crystal; space group; system; functional; remark; result
In-Ga-Zn oxide (amorphous, 1:3:6 metal atomic ratio); -; "O atom (of a hydroxyl; neighbours Zn at 1.96 Å (which has 4 O), In at 2.03 Å (4 O); H at 0.993 Å; 0.99 Å from the defect) at interstitial H (charge +1; as a hydroxyl; nearest metals Zn at 2.5 Å, Ga at 2.7 Å, In at 2.8 Å, Zn at 3.0 Å and Zn at 3.1 Å), broadening width 1 eV, energies corrected to reproduce the experimental peak in ZnO"; LAK with a full core hole on r2SCAN geometries; "not checked against measurements; a learned potential made the glass"; "peak absorption cross section at the oxygen K edge (1st peak out of 2) 1.21 Mb; O K-edge XAS peak cross-section (peak 2 of 2) 0.49 Mb"
TiSi2; No. 63; one extra Nb atom, occupying a Ti site after displacing its Ti atom; r²SCAN; -; "Bader charge on Nb 0.95 e; magnetic moment on the Nb atom 0 Bohr magnetons; relaxation volume ΔV_rel 33.1 Å3; shortest Nb-Si interatomic distance 2.57 Å; shortest Nb-Ti interatomic distance 2.82 Å"
initial complex formed between PtCl2(CO)2 and H2O2 in the gas phase before protolytic cleavage to Pt(OOH)Cl(CO)2 and HCl; -; spin-zero state; ωB97X-D3(BJ); -; "Pt–Cl distance (bond broken in the reaction) 2.30 Å; Pt-Cl MBO (bond broken on reaction) 0.74; H–O distance (bond broken in the reaction) 0.98 Å; H-O MBO (bond broken on reaction) 0.94; platinum–oxygen distance for the bond that the reaction forms 3.22 Å; Mayer bond order of the new Pt–O bond made by the reaction 0.04"
amorphous InZnO_x (In/Zn = 1/2); -; "In atom (bonded to 5 O; 3.36 Å from the defect) at an O vacancy (charge +2; the missing O was bonded to 2 In and 2 Zn; nearest metals Zn at 2.2 Å, In at 2.5 Å, In at 2.6 Å, Zn at 2.7 Å and Zn at 3.1 Å)"; r²SCAN; "such values missed their lab check, which had only other elements; a learned potential made the glass"; "C_Q(¹¹⁵In) -138 MHz; asymmetry parameter of the nuclear quadrupole interaction 0.84"
a-InGaZnO4 at a low density of 5.53 g/cm³; -; "Ga atom (bonded to 4 O; 3.92 Å from the defect) at an O vacancy (charge +2; the missing O was bonded to 1 In, 1 Ga and 2 Zn; nearest metals Zn at 1.5 Å, Ga at 2.3 Å, In at 2.4 Å, Ga at 3.2 Å and Zn at 3.3 Å)"; r²SCAN; "not checked against measurements; a learned potential made the glass; without the cell's charged background, about 0.2 eV higher per unit of positive charge; with the core hole its sign may differ"; "initial-state Ga 1s binding energy relative to the average for gallium in the defect-free film -0.04 eV; initial-state Ga 1s core-level binding energy shift relative to the same atom in the defect-free structure 0.41 eV"
initially bare Rh(100), after adsorbing 0.9 Cl per nm²; -; reaction HCl(g) → Cl(surface) + 1/2 H2(g), 1.15 nm² cell; rev-vdW-DF2//r2SCAN+rVV10; r2SCAN+rVV10 missed its lab check; average reaction energy from zero to this coverage -1.54 eV
gaseous Zn(CF3)2; -; name: bis(trifluoromethyl)zinc; G0W0@ωB97X-D3(BJ)//ωB97X-D3(BJ); not checked against measurements; "binding energy of occupied level 2 counted down from the HOMO, degenerate levels counted once 12.9 eV; binding energy of occupied level 3 counted down from the HOMO, degenerate levels counted once 15.2 eV; binding energy of occupied level 4 counted down from the HOMO, degenerate levels counted once 15.7 eV; binding energy of occupied level 5 counted down from the HOMO, degenerate levels counted once 16.8 eV; binding energy of occupied level 6 counted down from the HOMO, degenerate levels counted once 18.1 eV; binding energy of occupied level 7 counted down from the HOMO, degenerate levels counted once 18.8 eV"
dissociation of adsorbed Co(CH2CHCH2)(CO)3 into adsorbed Co(CO)3 and CH2CHCH2 on the Co/Si-terminated CoSi(100) surface already bearing 2.6 CH2CHCH2 per nm²; -; surface cell area 1.56 nm²; RPBE//rev-vdW-DF2; the reactant is unbound in this method, so this means little; transition-state energy relative to the adsorbed reactant 1.02 eV